transition-state theory on r²SCAN+rVV10 predicts that the reaction SiMe3(OMe) → SiMe3* + OMe* (SiMe3(OMe) = methoxytrimethylsilane) on bare (0001) face of ruthenium (1.01 nm² surface unit cell, gas-phase pressure of 10 Pa) (remark: this method missed its lab check on sticking probabilities; crowded by its periodic images; from a constrained structure, not a true saddle; the product can fall back, so it assumes a further step that takes 1 s; with estimated vibrations) has a log10 of the net turnover frequency in s⁻¹ at 150 °C, neglecting competing reactions of 2.2, a log10 of the net turnover frequency in s⁻¹ at 250 °C, neglecting competing reactions of -0.8, a log10 of the net turnover frequency in s⁻¹ at 350 °C, neglecting competing reactions of -3.0 and a log10 of the net turnover frequency in s⁻¹ at 450 °C, neglecting competing reactions of -4.6. transition-state theory on optB88-vdW//r²SCAN+rVV10 predicts that the reaction CH3S* → CH3* + S* at a full inhibitor layer of methanethiol (bound by MeSH → CH3S* + ½ H2; 7.8 per nm²) on bare (110) face of molybdenum (lateral cell area: 1.54 nm²) (remark: r2SCAN+rVV10 missed its lab check on layers' densities and losses; the product can fall back, so it assumes a further step that takes 1 s; the products may lie far above their lowest places) has a log10 of the net turnover frequency in s⁻¹ at 150 °C, neglecting competing reactions of 2.2, a log10 of the net turnover frequency in s⁻¹ at 250 °C, neglecting competing reactions of 1.8, a log10 of the net turnover frequency in s⁻¹ at 350 °C, neglecting competing reactions of 1.5 and a log10 of the net turnover frequency in s⁻¹ at 450 °C, neglecting competing reactions of 1.3. transition-state theory on r²SCAN+rVV10 gives the reaction SiMe3(NMe2) → C5H14NSi* + H* (by C-H scission, on the surface's metal atoms; SiMe3(NMe2) = (dimethylamino)trimethylsilane) on bare tetragonal W2N(001), of the β-Mo2N type (1.46 nm² cell, gas at 10 Pa) (remark: this method missed its lab check on sticking probabilities; a structure isn't fully relaxed; the slab has a lower form) a log10 of the net turnover frequency in s⁻¹ at 150 °C, neglecting competing reactions of 4.4, a log10 of the net turnover frequency in s⁻¹ at 250 °C, neglecting competing reactions of 4.3, a log10 of the net turnover frequency in s⁻¹ at 350 °C, neglecting competing reactions of 4.3 and a log10 of the net turnover frequency in s⁻¹ at 450 °C, neglecting competing reactions of 4.3. transition-state theory on rev-vdW-DF2//r²SCAN+rVV10 gives the reaction O-H* + CoCp2 → O-Co(C5H5)* + CpH (CoCp2 = bis(cyclopentadienyl)cobalt) at a full inhibitor layer of bis(dimethylamino)dimethylsilane (bound by SiMe2(NMe2)2 + H* → SiC4H12N* + C2H7N; 0.7 per nm²) on methylated amorphous SiO2 (a model of SiOCH), with 2.8 Si-CH3 and 1.4 OH per nm² (1.45 nm² cell, gas at 10 Pa) (remark: not checked against measurements; from a constrained structure, not a true saddle; one patch of a glass that a learned potential made; the slab may have a lower form; with estimated vibrations) a log10 of the net turnover frequency in s⁻¹ at 150 °C, neglecting competing reactions of -15.2, a log10 of the net turnover frequency in s⁻¹ at 250 °C, neglecting competing reactions of -12.3 and a log10 of the net turnover frequency in s⁻¹ at 350 °C, neglecting competing reactions of -10.4.